{"formula": "baddeleyite-type scandium oxyfluoride", "xc": "G0W0 from r2SCAN", "computed least direct gap by G0W0 with spin-orbit coupling [eV]": 7.58, "computed excess of the least direct gap over the band gap by G0W0 with spin-orbit coupling [eV]": 0.12}
{"formula": "manganese titanate-II", "xc": "Boltzmann equation in r2SCAN+U", "share of the lattice thermal conductivity that is tunnelling between modes at 300 K by the Boltzmann equation in r2SCAN+U [%]": 7.32, "mean width of the phonons, as a share of their frequency, at 300 K by the Boltzmann equation in r2SCAN+U [%]": 2.30}
{"formula": "Zr4InGe7", "sg": "Pmm2", "xc": "r2SCAN", "density [g/cm³]": 7.30, "energy above competing phases [meV/atom]": 19, "cohesive energy [eV/atom]": 4.96, "states at Fermi level [per eV per atom]": 0.23}
{"formula": "Zr2Ir3In2", "sg": "R3m", "case": "(0001) surface", "xc": "r2SCAN", "surface energy [J/m2]": 1.4}
{"formula": "CuHg2InSe4", "sg": "Cm", "xc": "Boltzmann equation in r2SCAN+rVV10", "remark": "without scattering by electrons", "ratio of the best direction's lattice thermal conductivity to the worst's at 300 K by the Boltzmann equation in r2SCAN": 1.73, "lattice thermal conductivity in its worst direction at 300 K by the Boltzmann equation in r2SCAN [W/(m K)]": 0.46, "mean lattice thermal conductivity at 300 K by the Boltzmann equation in r2SCAN [W/(m K)]": 0.62, "mean lattice thermal conductivity in r2SCAN with dispersion forces at 300 K in grains of 20 nm [W/(m K)]": 0.473}
{"formula": "chalcopyrite copper aluminum ditelluride", "xc": "r2SCAN+rVV10", "lattice thermal conductivity in its best direction at 300 K by the Boltzmann equation in r2SCAN [W/(m K)]": 11.06}
{"formula": "Y3NiSn2", "sg": "Pnma", "case": "(1 0 1)-oriented surface", "xc": "r2SCAN+rVV10", "work function [eV]": 3.2}
{"formula": "ordered Mg0.25Cd0.75S", "sg": "Pmn2_1", "xc": "HSE06", "computed least direct gap [eV]": 2.74, "computed band gap with spin-orbit coupling [eV]": 2.72, "density [g/cm³]": 4.11, "energy above competing phases [meV/atom]": 4}